First-principles data

cubic Na15Pb4 (#220), (1 1 1) facet by r2SCAN => surface energy 0.4 J/m2
tetragonal SrCu2O4 (#88) by PBEsol => density 5.57 g/cm³, energy above competing phases -91 meV/atom
SrMg2N2 (P-3m1) by r²SCAN+rVV10 => shear modulus 79 GPa, Young's modulus 189 GPa
Sm3GaO6 (Cmc21) by r2SCAN => density 7.19 g/cm³, energy above competing phases -17 meV/atom
orthorhombic BaCuScS3 (#63) by r²SCAN+rVV10 => bulk modulus 68 GPa
ZrTaC (C2/m) by r2SCAN => volume 15 Å³/atom
tetragonal CaPt4Si2 (#136), (2 0 1) facet by r2SCAN => surface energy 1.4 J/m2
Zr4CuP (P4/mcc), compare: mixture by RPBE against the same mixture relaxed again => energy in RPBE above the mixture of its competing phases 64 meV per atom
hexagonal DyRhIn (#189) by r²SCAN+rVV10 => shear modulus 34 GPa, Young's modulus 93 GPa
Mg3MoO6 (R-3) by r2SCAN => density 4.08 g/cm³, energy above competing phases 60 meV/atom, cohesive energy 5.40 eV/atom
orthorhombic CaRhCu (#74) by r²SCAN+rVV10 => bulk modulus 110 GPa
rhombohedral Ni7MnS16 (#148) by r2SCAN => volume 16 Å³/atom
trigonal Sn2Sb2Te4S (#164) by HSE06 => theoretical least direct gap 0.51 eV, theoretical band gap with spin-orbit coupling 0.28 eV
orthorhombic LiSi3P3 (#26) by r2SCAN => density 2.24 g/cm³, energy above competing phases 51 meV/atom, cohesive energy 3.95 eV/atom
DyBr2Cl (C2/m) by optB86b-vdW (remark: 4f levels left out) => theoretical excess of a free layer's least direct gap over its band gap 0.08 eV, depth of a free layer's highest filled level below the vacuum's 7.65 eV, step in the vacuum level across a free layer 0.00 eV, theoretical excess of a free layer's band gap over the crystal's 0.42 eV, exfoliation energy 13.5 meV/Å²
Sc17Ir6WO36 (P1) by HSE06 => theoretical band gap 2.0 eV